{"compound": "InHBr⁻ formation by gas-phase elimination of atomic Br from InHBr₂⁻", "method": "ωB97M-V//ωB97X-D3(BJ)", "remark": "not checked against measurements", "dissociation energy at 0 K [eV]": 2.87}
{"compound": "N_O defect in a-In-Ga-Zn-O with a cation ratio of In:Ga:Zn = 10:1:1", "system": "oxygen position formerly bound to one gallium (1.86 Å) and three indium atoms (2.18, 2.24, 2.28 Å)", "method": "HISS", "remark": "a learned potential made the glass; not checked against measurements, and a related check on crystals missed; one site in one model", "transition level (+1/-1) below Ec [eV]": 1.33, "transition level (+1/-1) above Ev [eV]": 1.69}
{"compound": "the reaction cyclo[C(CHCH2)CHCHCHCHCH]* → cyclo[C(CHCH)CHCHCHCHCH]* + H* on Mo(110)", "method": "harmonic transition-state theory on rev-vdW-DF2", "remark": "this method missed its lab check on barriers", "base-10 logarithm of the forward reaction rate constant in s⁻¹ at 200 °C": 7.9, "base-10 logarithm of the forward reaction rate constant in s⁻¹ at 300 °C": 8.8, "base-10 logarithm of the forward reaction rate constant in s⁻¹ at 400 °C": 9.5, "300 °C reverse rate constant per site at unit coverages, log10(k/s⁻¹)": 5.1, "log10 of the reaction probability per incident gas molecule at 300 °C": 0.0}
{"compound": "freestanding ZrO₂ membrane with (111) faces and 3 cation layers, derived from the polar oIII polymorph (Pca2_1)", "system": "polar axis along c, clean surfaces", "method": "r2SCAN+rVV10", "remark": "not checked against measurements", "fraction of the bulk polar displacement present at the slab centre, along the bulk polar direction [%]": 68, "magnitude of the in-plane relative cation–anion displacement in the middle of the slab [Å]": 0.205, "surface-normal component of the polar displacement at mid-thickness (cations vs. anions, toward the positive face) [Å]": 0.053}
{"compound": "one Ru atom adsorbed on 6% biaxially tensile-strained free-standing monolayer h-BN with a single B vacancy", "method": "HSE06+rVV10 on r2SCAN+rVV10 geometries", "remark": "not checked against measurements; leaving the opening costs more", "cross-layer diffusion barrier starting at the landing site [eV]": 0.70}
{"compound": "SiO₂(101) (α-cristobalite, single SiOH: 4.9 nm⁻²)", "system": "C atom (in C6H20HfN3O3Zr; bonded to 3 H and N; one of 6 alike) of the adsorbed product of the step Zr-O-H* + Hf(NMe2)4 → Zr-O-Hf(NMe2)3* + HNMe2 (earlier: ZrCl4 binds at O-H and loses Cl as HCl, then H2O replaces the grafted group's Cl with OH, releasing HCl (three times)), coverage = 0.61/nm2", "method": "PBEsol ΔSCF on r2SCAN+rVV10 geometries", "remark": "not checked against measurements; the product may have lower forms", "C 1s BE shift from C attached to 3 H and one N in TDMAHf vapor [eV]": -0.26}
{"compound": "NH₂- and H-passivated Si(100)-2×1 with one of each per dimer, lined up on opposite sides of the dimer row", "system": "reaction N-H* + BCl3 → N-BCl2* + HCl (first ligand exchange), periodic cell with a 1.18 nm² cross section", "method": "transition-state theory on HSE06-D3(BJ)//r2SCAN+rVV10", "remark": "r2SCAN+rVV10 missed its lab check on barriers; the products lie above the transition state", "base-10 log of the elementary-step rate constant, in s⁻¹, from the adsorbed initial state at 100 °C": 8.7, "base-10 log of the elementary-step rate constant, in s⁻¹, from the adsorbed initial state at 200 °C": 9.5, "base-10 log of the elementary-step rate constant, in s⁻¹, from the adsorbed initial state at 300 °C": 10.0, "base-10 log of the elementary-step rate constant, in s⁻¹, from the adsorbed initial state at 400 °C": 10.4}
{"compound": "adsorbate-free Rh (111) facet", "system": "Cl atom (bonded to 3 Rh of the surface) of the adsorbed product of the step AlCl3 → AlCl2* + Cl*, coverage = 1.01/nm2", "method": "RPBE ΔSCF on r2SCAN+rVV10 geometries", "remark": "its lab check passed, but had no case like this; the product may have lower forms", "Fermi-referenced Cl 2p3/2 XPS binding energy calibrated to a single measured peak [eV]": 198.65}
{"compound": "monoclinic HfO₂", "system": "Hf vacancy, charge +1, spin 1/2, about C1 symmetry, nucleus: O with 2 O at 1.41 to 1.43 Å and 1 Hf at 2.68 Å, part of the defect, 3.16 Å from the atom with the most spin", "method": "r2SCAN on HSE06 geometries", "remark": "a lower, rearranged state exists; the state is in doubt; in a test radical the isotropic part was over 25% off the all-electron value", "a_iso(¹⁷O) [MHz]": -3.92, "¹⁷O dipolar hyperfine coupling T (A∥ = a_iso + 2T) [MHz]": -1.09}
{"compound": "ZrAl₃ (103)", "space_group": "I4/mmm", "system": "outer planes as cut: Al/Al/Al/Al at depths of 0.0/0.4/0.8/1.2 Å, number 2 by rising energy of 2 such terminations, which differ deeper down, axes: 4.0 × 4.0 × 17.3 Å", "method": "rev-vdW-DF2", "remark": "not checked against measurements", "surface formation energy (at mid-range chemical potentials) [J/m²]": 1.64, "surface formation energy (Al-poor limit) [J/m²]": 1.74, "surface formation energy (Al-rich limit) [J/m²]": 1.53}
{"compound": "the reaction Ru(EtCp)(dmpd)* + O* → Ru(dmpd)* + cyclo[C(CH2CH3)(O)CHCHCHCH]* on Ru(0001) precovered with 5.0 O per nm²", "system": "1.59 nm² cell, dmpd: 2,4-dimethylpentadienyl", "method": "RPBE//rev-vdW-DF2", "remark": "a lower path, on which other bonds change too, may exist; DFT didn't follow the whole path", "Ea relative to separately adsorbed reactants [eV]": 1.92}
{"compound": "Ge-substituted ZrO₂ (monoclinic, P21/c) with a Ge cation fraction of 18.8%", "system": "stress-free, Zr₂₆Ge₆O₆₄ SQS supercell, one configuration", "method": "HSE06 on r2SCAN+rVV10 geometries", "remark": "not checked against measurements; the monoclinic phase is strongly distorted", "calculated Eg (counting any defect levels) [eV]": 5.21}